First-principles data

Task: estimate the hybrid DFT (HSE06) result for AgAuCaMgZn (C222_1, no. 20).
Answer: D(E) averaged from about 0.4 eV below to about 0.4 eV above E_F 0.385 states/eV per atom, maximum zone-centre vibrational frequency of the computational cell 239.7 cm^-1 and alloy formation enthalpy from the I-4m2 parent compounds CaMgAu2Zn and CaMgAg2Zn -2.339 meV/atom

Task: estimate the vdW-DF3-opt1 result for Ge4S7Te (Pm) (on the lattice of Hf4S7Te).
Answer: D(E) averaged from about 0.4 eV below to about 0.4 eV above E_F 0.245 states/eV per atom